Task: estimate the DFT (PBEsol) result for cubic barium hexafluorostannate (BaSnF6) (Fm-3m) (+1.6% biaxial strain in the (001) plane) (remark: without LO-TO splitting).
Answer: highest zone-center phonon frequency 567 cm⁻¹